Simulation summary

When I4BrF3 (space group Imm2) is calculated with PET-MAD-S 1.6+D3(BJ) (machine-learned potential), the v$_{t}$ (polycrystal) is 1.056 km s⁻¹ and the Debye temperature Θ$_{D}$ from the average sound velocity is 111.9 K.
When Sr$_{8}$SbAs$_{3}$ (space group Amm2) is calculated with GGA-PBEsol, the v$_{t}$ (polycrystal) is 2.262 km s⁻¹ and the Debye temperature Θ$_{D}$ from the average sound velocity is 232.8 K.
We ran GGA-PBEsol on SnGeSi$_{2}$O$_{8}$ (space group P2/m) and found that its v$_{t}$ (polycrystal) is 5.086 km s⁻¹ and its Debye temperature Θ$_{D}$ from the average sound velocity is 801.4 K.
We ran r²SCAN on PdAs$_{2}$ (space group C2/c) and found that its v$_{t}$ (polycrystal) is 2.556 km s⁻¹ and its Debye temperature Θ$_{D}$ from the average sound velocity is 312.7 K.
When Sr$_{2}$CaPbS$_{4}$ (space group P2/m) is calculated with GGA-PBEsol, the v$_{t}$ (polycrystal) is 2.748 km s⁻¹ and the Debye temperature Θ$_{D}$ from the average sound velocity is 309.0 K.
When Na$_{2}$MgZrSe$_{4}$ (space group P2/m) is calculated with GGA-PBEsol, the v$_{t}$ (polycrystal) is 2.451 km s⁻¹ and the Debye temperature Θ$_{D}$ from the average sound velocity is 286.5 K.
When CaMgCd$_{2}$O$_{4}$ (space group Cmmm) is calculated with GGA-PBEsol, the v$_{t}$ (polycrystal) is 3.344 km s⁻¹ and the Debye temperature Θ$_{D}$ from the average sound velocity is 481.2 K.
When Cu$_{2}$SiS$_{2}$Te (space group Imm2) is calculated with GGA-PBEsol, the v$_{t}$ (polycrystal) is 2.651 km s⁻¹ and the Debye temperature Θ$_{D}$ from the average sound velocity is 327.5 K.
When Cr$_{4}$Ir$_{3}$Rh (space group I4/mmm) is calculated with GGA-PBEsol, the v$_{t}$ (polycrystal) is 3.602 km s⁻¹ and the Debye temperature Θ$_{D}$ from the average sound velocity is 511.3 K.
When SrCaW2O8 (space group I-4) is calculated with MACE-MPA-0+D3(BJ) (machine-learned potential), the v$_{t}$ (polycrystal) is 1.798 km s⁻¹ and the Debye temperature Θ$_{D}$ from the average sound velocity is 249.3 K.
We ran GGA-PBEsol on LaRhZnGe$_{2}$ (space group I$\bar{4}$m2) (remark: doubtful: two programs disagree under PBEsol) and found that its v$_{t}$ (polycrystal) is 2.405 km s⁻¹ and its Debye temperature Θ$_{D}$ from the average sound velocity is 303.3 K.
When BaSrBiTaO$_{6}$ (space group R3) is calculated with SevenNet-0 (machine-learned potential), the v$_{t}$ (polycrystal) is 2.397 km s⁻¹ and the Debye temperature Θ$_{D}$ from the average sound velocity is 318.8 K.
When Sn3Ge3Se3STe2 (space group Cm) is calculated with r²SCAN, the v$_{t}$ (polycrystal) is 1.822 km s⁻¹ and the Debye temperature Θ$_{D}$ from the average sound velocity is 200.1 K.
When MgCdO$_{2}$ (space group R3m) is calculated with GGA-PBEsol, the v$_{t}$ (polycrystal) is 2.368 km s⁻¹ and the Debye temperature Θ$_{D}$ from the average sound velocity is 330.9 K.
When Tb$_{2}$Mn$_{3}$CoSi$_{4}$ (space group C222) is calculated with PET-OMat-S (machine-learned potential), the v$_{t}$ (polycrystal) is 3.190 km s⁻¹ and the Debye temperature Θ$_{D}$ from the average sound velocity is 423.6 K.
We ran PET-MAD-S 1.6+D3(BJ) (machine-learned potential) on Fr$_{2}$Li$_{3}$IBr$_{4}$ (space group Cm) and found that its v$_{t}$ (polycrystal) is 1.323 km s⁻¹ and its Debye temperature Θ$_{D}$ from the average sound velocity is 137.2 K.
When K2AgTlI4 (space group P2/m) is calculated with GGA-PBEsol, the v$_{t}$ (polycrystal) is 1.153 km s⁻¹ and the Debye temperature Θ$_{D}$ from the average sound velocity is 113.8 K.
When LaAuSe$_{2}$ (space group Pnnm) is calculated with GGA-PBEsol, the v$_{t}$ (polycrystal) is 1.374 km s⁻¹ and the Debye temperature Θ$_{D}$ from the average sound velocity is 152.9 K.
When RbCdIrBrCl5 (space group P1) is calculated with HISS, the v$_{t}$ (polycrystal) is 1.370 km s⁻¹ and the Debye temperature Θ$_{D}$ from the average sound velocity is 146.1 K.
We ran PET-OMat-S (machine-learned potential) on Cs$_{4}$TlI$_{3}$Cl$_{2}$ (space group P1) and found that its v$_{t}$ (polycrystal) is 1.078 km s⁻¹ and its Debye temperature Θ$_{D}$ from the average sound velocity is 95.72 K.
When SrBrCl (space group F$\bar{4}$3m) is calculated with PET-OMAD-S (machine-learned potential), the v$_{t}$ (polycrystal) is 1.653 km s⁻¹ and the Debye temperature Θ$_{D}$ from the average sound velocity is 178.4 K.
When Y3Co2Zn (space group P4/mmm) is calculated with GGA-PBEsol, the v$_{t}$ (polycrystal) is 2.479 km s⁻¹ and the Debye temperature Θ$_{D}$ from the average sound velocity is 307.6 K.
We ran r²SCAN on orthorhombic CrB and found that its v$_{t}$ (polycrystal) is 6.133 km s⁻¹ and its Debye temperature Θ$_{D}$ from the average sound velocity is 999.1 K.
When Sr$_{5}$CaAg$_{4}$Zn$_{2}$ (space group C2/m) is calculated with PET-OMAD-S (machine-learned potential), the v$_{t}$ (polycrystal) is 1.825 km s⁻¹ and the Debye temperature Θ$_{D}$ from the average sound velocity is 200.2 K.